Computed values

compound & functional & remark & point-defect segregation energy from bulk RhAl (negative if exothermic) [eV] \\
\hline
diffusion of the interstitial H along the Σ3 (112)[1-10] symmetric tilt grain boundary in CsCl-type RhAl & r²SCAN & not checked against measurements & -1.02 \\